Calculated properties

r²SCAN with HSE06 band edges run on AuBa on a-SiO2 (remark: a learned potential made the glass; doubtful) finished: hole barrier height = 6.32 eV
r²SCAN+rVV10 with HSE06 band edges run on RbF(100)/LaScO3(001) finished: barrier height for holes going from the film to the substrate = -3.26 eV, barrier height for electrons going from the substrate to the film = -1.35 eV
r²SCAN+rVV10 with HSE06 band edges run on KZnF3(100)/K2MgH4(001) finished: barrier height for holes going from the film to the substrate = -1.67 eV, barrier height for electrons going from the substrate to the film = 0.106 eV
HSE06+SOC run on InAs–In0.25Al0.75As0.5Sb0.5 heterointerface, strained to In0.75Al0.25As (001) finished: barrier height for electrons going from the first layer to the second layer = 1.22 eV, barrier height for holes going from the first layer to the second layer = 0.00355 eV, calculated band gap Eg of the first layer = 0.316 eV, calculated band gap Eg of the second layer = 1.54 eV